DFT results

Calculations on one Pd atom on free-standing graphene with a divacancy whose 4 rim atoms are replaced by N and O in turn with rev-vdW-DF2 on r2SCAN+rVV10 geometries (remark: the same calculation in r2SCAN+rVV10 missed its lab check; may not be converged) yield a transition-state energy for penetration relative to the free atom of -1.17 eV and an energy difference between the penetration transition state and an adatom on the pristine sheet, positive if the transition state is higher of 0.13 eV.
Calculations on one In atom on free-standing nanoporous graphene with a F-terminated one-ring pore (6 C atoms removed, 6 rim atoms each bonded to one F) with HSE06+rVV10 on r2SCAN+rVV10 geometries (remark: the same calculation in r2SCAN+rVV10 missed its lab check; may not be converged) yield a transition-state energy for penetration relative to the free atom of -0.23 eV and an energy difference between the penetration transition state and an adatom on the pristine sheet, positive if the transition state is higher of 0.71 eV.
With rev-vdW-DF2, we obtain for isolated Ca atom on defective free-standing ML 1H-TaS₂ (one V_S, upper S sublayer) (remark: the same calculation in r2SCAN+rVV10 missed its lab check) a transition-state energy for penetration relative to the free atom of 0.21 eV, an energy change on moving one Ca atom from the bulk to the transition state for crossing the sheet of 2.08 eV and an energy difference between the penetration transition state and an adatom on the pristine sheet, positive if the transition state is higher of 5.02 eV.
Calculations on one Cl atom on free-standing pristine monolayer 1H-WS2 with r2SCAN+rVV10 (remark: r2SCAN+rVV10 missed the one such barrier measured) yield a transition-state energy for permeation relative to the free atom of 7.80 eV and an energy relative to ½ Cl2 (at the transition state for passing through) of 9.08 eV.
With RPBE on r2SCAN+rVV10 geometries, we obtain for one Bi atom on free-standing graphene bearing a double vacancy with 4 rim substitutions alternating between N and O (remark: the same calculation in r2SCAN+rVV10 missed its lab check; may not be converged; the highest hop lies on one face, not in the crossing) a transition-state energy for penetration relative to the free atom of 1.66 eV and an energy difference between the penetration transition state and an adatom on the pristine sheet, positive if the transition state is higher of 1.55 eV.
Calculations on one Sb atom on free-standing monolayer h-BN with a six-atom hole (one ring) whose 6 rim atoms each carry one H with r2SCAN+rVV10 (remark: this method missed its lab check) yield a transition-state energy for penetration relative to the free atom of 1.69 eV, an energy change on moving one Sb atom from the bulk to the transition state for crossing the sheet of 4.48 eV and an energy difference between the penetration transition state and an adatom on the pristine sheet, positive if the transition state is higher of 1.85 eV.
With HSE06+rVV10 on r2SCAN+rVV10 geometries, we obtain for lone Ta atom on a substrate-free pristine 1H-MoTe₂ single layer (remark: the same calculation in r2SCAN+rVV10 missed its lab check; the top is a crossing of two electronic states) a transition-state energy for penetration relative to the free atom of -2.11 eV.
With rev-vdW-DF2 on r2SCAN+rVV10 geometries, we obtain for lone Mg atom on a substrate-free pristine InSe single layer (remark: the same calculation in r2SCAN+rVV10 missed its lab check; may not be converged) a transition-state energy for penetration relative to the free atom of 0.81 eV.
Calculations on single K atom on freestanding 1H-phase MoTe₂ monolayer with two Te vacancies on opposite faces at nearest sites with HSE06+rVV10 on r2SCAN+rVV10 geometries (remark: the same calculation in r2SCAN+rVV10 missed its lab check; the highest hop lies on one face, not in the crossing) yield a transition-state energy for penetration relative to the free atom of -0.26 eV and an energy difference between the penetration transition state and an adatom on the pristine sheet, positive if the transition state is higher of 1.30 eV.
Calculations on one Hf atom on free-standing single-layer 1H-MoS₂ with a lone substitutional Nb on one Mo position with HSE06+rVV10 on r2SCAN+rVV10 geometries (remark: the same calculation in r2SCAN+rVV10 missed its lab check) yield a transition-state energy for penetration relative to the free atom of -2.27 eV and an energy difference between the penetration transition state and an adatom on the pristine sheet, positive if the transition state is higher of 0.37 eV.
With RPBE on r2SCAN+rVV10 geometries, we obtain for single Pt atom on freestanding pristine monolayer 1T-ZrS₂ (remark: the same calculation in r2SCAN+rVV10 missed its lab check; may not be converged) a transition-state energy for penetration relative to the free atom of -1.83 eV.
With RPBE on r2SCAN+rVV10 geometries, we obtain for one Mo atom on free-standing pristine monolayer 1H-WSe₂, at 2% biaxial tension (remark: the same calculation in r2SCAN+rVV10 missed its lab check; the top is a crossing of two electronic states) a transition-state energy for penetration relative to the free atom of 0.37 eV.
Calculations on one Mo atom on unsupported monolayer h-BN with a hole formed by removing one N and its three neighbours, its 6 rim atoms replaced with O with rev-vdW-DF2 on r2SCAN+rVV10 geometries (remark: the same calculation in r2SCAN+rVV10 missed its lab check; the top is a crossing of two electronic states) yield a transition-state energy for penetration relative to the free atom of 0.41 eV and an energy difference between the penetration transition state and an adatom on the pristine sheet, positive if the transition state is higher of 0.66 eV.
Calculations on an isolated Se atom on a freestanding graphene monolayer with a single C vacancy defect with r2SCAN+rVV10 (remark: r2SCAN+rVV10 missed the one such barrier measured) yield a transition-state energy for permeation relative to the free atom of -1.73 eV.
Calculations on one W atom on free-standing monolayer 1H-WS2 with a vacancy of one W and three of its S neighbours (cut from the upper face) with rev-vdW-DF2 on r2SCAN+rVV10 geometries (remark: the same calculation in r2SCAN+rVV10 missed its lab check; the top is a crossing of two electronic states) yield a transition-state energy for penetration relative to the free atom of -8.89 eV and an energy difference between the penetration transition state and an adatom on the pristine sheet, positive if the transition state is higher of -7.27 eV.
With HSE06+rVV10 on r2SCAN+rVV10 geometries, we obtain for one cobalt atom on an unsupported 1T-PtS₂ monolayer with two sulfur vacancies, one on each side, at the closest possible distance (remark: the same calculation in r2SCAN+rVV10 missed its lab check; the saddle is unconfirmed; the empty opening is metastable) a transition-state energy for penetration relative to the free atom of -3.03 eV and an energy difference between the penetration transition state and an adatom on the pristine sheet, positive if the transition state is higher of -1.35 eV.
With rev-vdW-DF2 on r2SCAN+rVV10 geometries, we obtain for lone Hf atom on a substrate-free pristine 1H-MoSe₂ single layer (remark: the same calculation in r2SCAN+rVV10 missed its lab check; the top is a crossing of two electronic states; a lower path may be missing; the highest hop lies on one face, not in the crossing) a transition-state energy for penetration relative to the free atom of -1.84 eV.
With RPBE on r2SCAN+rVV10 geometries, we obtain for single Sb atom on freestanding pristine monolayer 1T-PtSe₂ (remark: the same calculation in r2SCAN+rVV10 missed its lab check; may not be converged) a transition-state energy for penetration relative to the free atom of 1.46 eV.
With RPBE on r2SCAN+rVV10 geometries, we obtain for one titanium atom on a suspended hexagonal BN single layer with a four-atom nanopore centred on a missing B site, its three neighbours also missing (remark: the same calculation in r2SCAN+rVV10 missed its lab check; the top is a crossing of two electronic states) a transition-state energy for penetration relative to the free atom of -2.54 eV and an energy difference between the penetration transition state and an adatom on the pristine sheet, positive if the transition state is higher of -2.17 eV.
With r2SCAN+rVV10, we obtain for one Pd atom on free-standing pristine monolayer 1T-HfS2 (remark: this method missed its lab check; may not be converged) a transition-state energy for penetration relative to the free atom of -0.83 eV and an energy change on moving one Pd atom from the bulk to the transition state for crossing the sheet of 3.61 eV.
Calculations on single Mo atom on suspended single-layer 1T-SnS₂ with one V_S in the top face with r2SCAN+rVV10 (remark: this method missed its lab check; may not be converged; the highest hop lies on one face, not in the crossing) yield a transition-state energy for penetration relative to the free atom of -3.17 eV, an energy change on moving one Mo atom from the bulk to the transition state for crossing the sheet of 2.82 eV and an energy difference between the penetration transition state and an adatom on the pristine sheet, positive if the transition state is higher of 0.58 eV.
With rev-vdW-DF2 on r2SCAN+rVV10 geometries, we obtain for one Se atom on free-standing pristine hexagonal bilayer SiO2 (remark: r2SCAN+rVV10 missed the one such barrier measured; partly strain, at r2SCAN+rVV10's lattice constant) a transition-state energy for permeation relative to the free atom of 0.78 eV.
With r2SCAN+rVV10, we obtain for single Ir atom on a freestanding hexagonal-phase SiO₂ bilayer, pristine (remark: this method missed its lab check; the top is a crossing of two electronic states) a transition-state energy for penetration relative to the free atom of 0.07 eV and an energy change on moving one Ir atom from the bulk to the transition state for crossing the sheet of 7.65 eV.
With HSE06+rVV10 on r2SCAN+rVV10 geometries, we obtain for one Mn adatom on unsupported monolayer graphene bearing a divacancy in the 555-777 configuration (remark: the same calculation in r2SCAN+rVV10 missed its lab check; a lower path may be missing) a transition-state energy for penetration relative to the free atom of 2.47 eV and an energy difference between the penetration transition state and an adatom on the pristine sheet, positive if the transition state is higher of 2.50 eV.
Calculations on a single Nb adatom on suspended graphene with a tetravacancy made by removing one C atom and its three neighbours, each of its 6 edge atoms terminated by one H with RPBE on r2SCAN+rVV10 geometries (remark: the same calculation in r2SCAN+rVV10 missed its lab check) yield a transition-state energy for penetration relative to the free atom of -2.24 eV and an energy difference between the penetration transition state and an adatom on the pristine sheet, positive if the transition state is higher of -1.51 eV.
Calculations on single Cr atom on freestanding 1H-phase NbS₂ monolayer with two S vacancies on opposite faces at nearest sites with RPBE on rev-vdW-DF2 geometries (remark: the same calculation in r2SCAN+rVV10 missed its lab check) yield a transition-state energy for penetration relative to the free atom of -0.74 eV and an energy difference between the penetration transition state and an adatom on the pristine sheet, positive if the transition state is higher of 2.53 eV.
With r2SCAN+rVV10, we obtain for lone V atom on a substrate-free pristine 1H-MoSe₂ single layer (remark: this method missed its lab check; the top is a crossing of two electronic states) a transition-state energy for penetration relative to the free atom of -0.75 eV and an energy change on moving one V atom from the bulk to the transition state for crossing the sheet of 4.16 eV.
With r2SCAN+rVV10, we obtain for single Ta atom on freestanding pristine monolayer 1T-SnS₂ (remark: this method missed its lab check; may not be converged) a transition-state energy for penetration relative to the free atom of -5.07 eV and an energy change on moving one Ta atom from the bulk to the transition state for crossing the sheet of 3.23 eV.
With r2SCAN+rVV10, we obtain for one Br atom on free-standing graphene with a single C vacancy (remark: r2SCAN+rVV10 missed the one such barrier measured) a transition-state energy for permeation relative to the free atom of 3.06 eV and an energy relative to ½ Br2 (at the transition state for passing through) of 4.22 eV.
Calculations on single K atom on suspended single-layer 1T-PtSe₂ with one V_Se in the top face with r2SCAN+rVV10 (remark: this method missed its lab check; may not be converged) yield a transition-state energy for penetration relative to the free atom of 1.37 eV, an energy change on moving one K atom from the bulk to the transition state for crossing the sheet of 2.29 eV and an energy difference between the penetration transition state and an adatom on the pristine sheet, positive if the transition state is higher of 3.40 eV.
With HSE06+rVV10 on r2SCAN+rVV10 geometries, we obtain for single Ir atom on S-deficient freestanding monolayer 1H-WS₂, two neighbouring S atoms removed from the top surface (remark: the same calculation in r2SCAN+rVV10 missed its lab check; the highest hop lies on one face, not in the crossing) a transition-state energy for penetration relative to the free atom of -1.56 eV and an energy difference between the penetration transition state and an adatom on the pristine sheet, positive if the transition state is higher of 1.13 eV.
Calculations on one Ti atom on free-standing pristine monolayer GaS with RPBE on r2SCAN+rVV10 geometries (remark: the same calculation in r2SCAN+rVV10 missed its lab check; the highest hop lies on one face, not in the crossing) yield a transition-state energy for penetration relative to the free atom of -0.95 eV.